* Cu solute at the Σ9(221)[1-10] STGB in fcc Ir, substitutional at an Ir site 3.7 Å from the GB plane, one solute per 0.89 nm²: r2SCAN (remark: this method missed its lab check) segregation energy from a substitutional site in bulk Ir (negative if bound) -0.13 eV